Calculated properties

When Ba1 O12 Rh2 Se4 in P2/c is calculated with r2SCAN meta-GGA, the 46 component of the elastic stiffness tensor in Voigt notation is 6.2 GPa.
We ran r²SCAN+rVV10 on CsTe4 in P21/c and found that its 44 component of the elastic stiffness tensor in Voigt notation is 14.3 GPa, its 55 component of the elastic stiffness tensor in Voigt notation is 7.4 GPa, its 66 component of the elastic stiffness tensor in Voigt notation is 5.7 GPa, its 15 component of the elastic stiffness tensor in Voigt notation is 2.7 GPa, its 25 component of the elastic stiffness tensor in Voigt notation is -0.7 GPa and its 35 component of the elastic stiffness tensor in Voigt notation is -1.9 GPa.